C6H9Br2IN2 (P-1) was studied in r2SCAN+rVV10, where its distance between the nearest hydrogen and nitrogen atoms equals 1.01 angstrom, its distance between the nearest carbon and hydrogen atoms equals 1.08 angstrom, its distance between the nearest carbon and nitrogen atoms equals 1.34 angstrom, its first-neighbor distance r(C–C) equals 1.37 angstrom, its distance between the nearest hydrogen and bromine atoms equals 2.55 angstrom and its distance between the nearest iodine and bromine atoms equals 2.70 angstrom.

MnNi8Al2 (C2/m, monoclinic) was studied in r²SCAN, where its distance between the nearest nickel and aluminum atoms equals 2.41 angstrom, its first-neighbor distance r(Ni–Ni) equals 2.41 angstrom and its distance between the nearest manganese and nickel atoms equals 2.46 angstrom.

Within r2SCAN+rVV10, Ca2MgCl6 (C2/m) is found to have a distance between the nearest magnesium and chlorine atoms of 2.48 angstrom and a distance between the nearest calcium and chlorine atoms of 2.71 angstrom.

Ca2Rh4Ge3Sb (P-4m2, tetragonal) was studied in r²SCAN, where its distance between the nearest rhodium and germanium atoms equals 2.45 angstrom, its distance between the nearest rhodium and antimony atoms equals 2.56 angstrom and its distance between the nearest calcium and rhodium atoms equals 3.26 angstrom.

Within r²SCAN, CaPd3P2 (C2/m, monoclinic) is found to have a first-neighbor distance r(P–P) of 2.15 angstrom, a distance between the nearest palladium and phosphorus atoms of 2.35 angstrom and a distance between the nearest calcium and phosphorus atoms of 2.98 angstrom.

Within r²SCAN, MoMnFe2 (F-43m, cubic) is found to have a distance between the nearest manganese and iron atoms of 2.54 angstrom, a distance between the nearest molybdenum and iron atoms of 2.54 angstrom and a distance between the nearest molybdenum and manganese atoms of 2.54 angstrom.

Y4Al5Si2 (P2/m) was studied in r²SCAN, where its first-neighbor distance r(Si–Si) equals 2.33 angstrom, its distance between the nearest aluminum and silicon atoms equals 2.50 angstrom, its first-neighbor distance r(Al–Al) equals 2.70 angstrom and its distance between the nearest yttrium and silicon atoms equals 2.97 angstrom.

Within r²SCAN, Pd2AgAu3In3 (P-62m, hexagonal) is found to have a distance between the nearest silver and gold atoms of 2.79 angstrom, a distance between the nearest palladium and gold atoms of 2.79 angstrom and a distance between the nearest palladium and indium atoms of 2.90 angstrom.

C6H5OF (P21) was studied in r2SCAN+rVV10, where its distance between the nearest hydrogen and oxygen atoms equals 0.98 angstrom, its distance between the nearest carbon and hydrogen atoms equals 1.08 angstrom, its distance between the nearest carbon and fluorine atoms equals 1.35 angstrom and its distance between the nearest carbon and oxygen atoms equals 1.36 angstrom.

Sr2Mn2Cu15 (R-3m) was studied in r²SCAN, where its first-neighbor distance r(Mn–Mn) equals 2.44 angstrom, its first-neighbor distance r(Cu–Cu) equals 2.48 angstrom and its distance between the nearest strontium and copper atoms equals 3.10 angstrom.

Within r²SCAN, eta-carbide-type W3Fe3N is found to have a distance between the nearest tungsten and nitrogen atoms of 2.12 angstrom and a first-neighbor distance r(Fe–Fe) of 2.40 angstrom.

Within r²SCAN, NiPt (Cmm2, orthorhombic) is found to have a first-neighbor distance r(Ni–Ni) of 2.43 angstrom and a distance between the nearest nickel and platinum atoms of 2.48 angstrom.

Within r²SCAN, Y2NiRh3Ge4 (P-4m2) is found to have a distance between the nearest nickel and germanium atoms of 2.41 angstrom, a distance between the nearest rhodium and germanium atoms of 2.41 angstrom and a distance between the nearest yttrium and germanium atoms of 3.15 angstrom.

Zr5Zn (P4/mmm, tetragonal) was studied in r²SCAN, where its distance between the nearest zirconium and zinc atoms equals 2.91 angstrom and its first-neighbor distance r(Zr–Zr) equals 3.18 angstrom.

C3H6Br2Cu2N6 (P21/m) was studied in r2SCAN+rVV10, where its distance between the nearest nitrogen and hydrogen atoms equals 1.01 angstrom, its distance between the nearest carbon and nitrogen atoms equals 1.33 angstrom, its distance between the nearest copper and nitrogen atoms equals 1.98 angstrom and its distance between the nearest copper and bromine atoms equals 2.49 angstrom.

La2RhIn6Sn2 (P4/mmm, tetragonal) was studied in r²SCAN, where its distance between the nearest rhodium and indium atoms equals 2.78 angstrom, its first-neighbor distance r(In–In) equals 2.93 angstrom and its distance between the nearest lanthanum and tin atoms equals 3.34 angstrom.